Simulation summary

compound; symmetry; method; volume [Å3/atom]
BaMnRhAsP; C2221, no. 20; PBEsol; 19.3